Formula, Symmetry, Method, Result
Zr2V3Co, R-3m, DFT-r2SCAN, size of the V NMR quadrupolar coupling C_Q 0.803 MHz; position of the highest-frequency peak in the vanadium NQR spectrum 0.162 MHz; electric field gradient V_zz at Co -1.27 ×10²¹ V/m²; EFG asymmetry (Co) 0.00; size of the Co NMR quadrupolar coupling C_Q 12.9 MHz; position of the highest-frequency peak in the cobalt NQR spectrum 2.77 MHz
Bi2MgVO6, No. 14, r2SCAN+U, electron occupation of the 2p subshell per oxygen atom 5.1; O 2p-band center vs. VBM (occupied states) -3.51 eV
Sc2FeRh5B2, No. 127, DFT-r2SCAN, optical reflectivity R at 450 nm 49 %; optical reflectivity R at 550 nm 55 %; optical reflectivity R at 633 nm 54 %; optical reflectivity R at 650 nm 55 %
LaAgZn11, No. 12, DFT-r2SCAN, electric field gradient V_zz at La 5.17 ×10²¹ V/m²; EFG asymmetry (La) 0.50; size of the La NMR quadrupolar coupling C_Q 25.7 MHz; position of the highest-frequency peak in the lanthanum NQR spectrum 5.37 MHz; electric field gradient V_zz at Ag 1.37 ×10²¹ V/m²; EFG asymmetry (Ag) 0.74
TaV4Ga3, No. 71, DFT-r2SCAN, largest sphere-integrated spin magnetic moment 0.60 μB
YOsB2, No. 62, DFT-r2SCAN, absorption cross section per unit volume of a small sphere in water from 400 to 700 nm 13 μm²/μm³; absorption cross section per unit volume of a small sphere in water from 700 to 1350 nm 4.6 μm²/μm³
Ba2CaAl2Sb4, No. 12, r2SCAN+rVV10 shifted to the HSE06 gap, "n (λ = 589 nm, E nearly ⊥ ab) 3.43; refractive index at 589 nm for light polarized along b 3.79; n(589 nm) at 7° from the a axis 3.89"
Ca3Ag4Sn2, C2/m, DFT-r2SCAN, lightness (L*) 82; CIE a* -5; colour coordinate b* 3; CIELAB chroma 6
Y3Co2Ag, No. 123, DFT-r2SCAN, "plasma energy 3.26 eV; Fermi-surface rms average of v_F 4.28 ×10⁵ m/s; ρλ 21.0 ×10⁻¹⁶ Ω m²; ħω_p,min 1.88 eV; largest principal plasma frequency 3.77 eV; product of resistivity and electron mean free path along the most favourable axis 16.2 ×10⁻¹⁶ Ω m²"
Ca3Pd2As4, No. 12, DFT-r2SCAN, Ca 3d contribution to N(E_F) in states per eV per Ca atom 0.22; Pd 4d contribution to N(E_F) in states per eV per Pd atom 0.33; As 4s contribution to N(E_F) in states per eV per As atom 0.013; As 4p contribution to N(E_F) in states per eV per As atom 0.43
Pd2Ag3Au4, C2/m, DFT-r2SCAN, imaginary part of the interband dielectric function at 3 eV 9.0; imaginary part of the interband dielectric function at 5 eV 4.5
TlNi2SbO6, No. 146, r2SCAN+U, hole eff. mass (ab plane) 6.3 m0; hole effective mass along [001] 10 m0
Ba2NiReO6, Fm-3m, r2SCAN+U, position of the highest-frequency peak in the oxygen NQR spectrum 0.947 MHz
Ti4Cu3Ga2, C2/m, DFT-r2SCAN, formation enthalpy -0.29 eV/atom
MgMnCo2C, No. 123, DFT-r2SCAN, volume per atom 11.7 Å³ per atom
MnScInF6, No. 149, r2SCAN+U, mean local plus induced spin moment per Mn atom 5 μB
Cu2ScAlO4, No. 164, DFT-r2SCAN, mean atoms-in-molecules (AIM) charge on Cu 0.58 e; mean atoms-in-molecules (AIM) charge on Sc 2.04 e; mean atoms-in-molecules (AIM) charge on Al 2.58 e; mean atoms-in-molecules (AIM) charge on O -1.45 e
NaHgCl3, No. 62, r2SCAN+rVV10, electron occupation of the 5d subshell per mercury atom 9.9; Hg 5d-band center vs. VBM (occupied states) -5.21 eV; electron occupation of the 3p subshell per chlorine atom 5.6; Cl 3p-band center vs. VBM (occupied states) -1.41 eV
Cu2MnSnTe2Se2, C2, r2SCAN+rVV10, closest Cu–Se contact distance 2.41 Å; closest Mn–Se contact distance 2.53 Å; closest Cu–Te contact distance 2.56 Å; closest Sn–Se contact distance 2.60 Å
CsSrIrCl6, P312, r2SCAN+rVV10, closest Ir–Cl contact distance 2.36 Å; closest Sr–Cl contact distance 2.87 Å; closest Cs–Cl contact distance 3.42 Å
C15H14BrNO3, No. 2, r2SCAN+rVV10, m_e* 7.70 m0
La2Pt3GeSi4, P-4m2, DFT-r2SCAN, ⟨ε_2^inter⟩ (800–2500 nm) 34
TiV4Fe5, P4/mmm, DFT-r2SCAN, closest V–Fe contact distance 2.51 Å; closest Ti–Fe contact distance 2.62 Å
Pr3Ir4Ge13, No. 223, DFT-r2SCAN, mean atoms-in-molecules (AIM) basin volume for Pr 18.9 Å3; mean atoms-in-molecules (AIM) basin volume for Ir 20.7 Å3; mean atoms-in-molecules (AIM) basin volume for Ge 18.4 Å3